Simulation summary

Q: What does DFT (r2SCAN) give for Ta6NbW5 in Immm?
A: The reflectivity at 450 nm is 49 %, the reflectivity at 550 nm is 47 %, the reflectivity at 633 nm is 53 % and the reflectivity at 650 nm is 55 %.

Task: estimate the DFT (r2SCAN) result for SrLaMg2 in Fm-3m, no. 225.
Answer: reflectivity at 450 nm 42 %, reflectivity at 550 nm 66 %, reflectivity at 633 nm 57 % and reflectivity at 650 nm 59 %

Task: estimate the DFT (r2SCAN) result for Ti2Pd3Cu in P4mm.
Answer: reflectivity at 450 nm 51 %, reflectivity at 550 nm 49 %, reflectivity at 633 nm 48 % and reflectivity at 650 nm 47 %

Task: estimate the DFT (r2SCAN) result for Au3Zn5 in C2/m, no. 12.
Answer: reflectivity at 450 nm 77 %, reflectivity at 550 nm 77 %, reflectivity at 633 nm 76 % and reflectivity at 650 nm 75 %

Q: What does r²SCAN+rVV10 give for Ba2MgPd3Sb4 in P-4m2, no. 115?
A: The reflectivity at 450 nm is 35 %, the reflectivity at 550 nm is 31 %, the reflectivity at 633 nm is 33 % and the reflectivity at 650 nm is 35 %.

Task: estimate the DFT (r2SCAN) result for Y2IrAs in Amm2, no. 38.
Answer: reflectivity at 450 nm 49 %, reflectivity at 550 nm 50 %, reflectivity at 633 nm 42 % and reflectivity at 650 nm 40 %

Q: What does r²SCAN+rVV10 give for La4RhPS2 in P2/m?
A: The reflectivity at 450 nm is 36 %, the reflectivity at 550 nm is 32 %, the reflectivity at 633 nm is 34 % and the reflectivity at 650 nm is 33 %.

Task: estimate the r²SCAN+rVV10 result for Ca2In2Bi3 in C2/m, no. 12.
Answer: reflectivity at 450 nm 57 %, reflectivity at 550 nm 53 %, reflectivity at 633 nm 49 % and reflectivity at 650 nm 48 %